According to BLYP, AgAuCdSiS4 (I-4) has a cell volume per atom of 24.5 Å³/atom.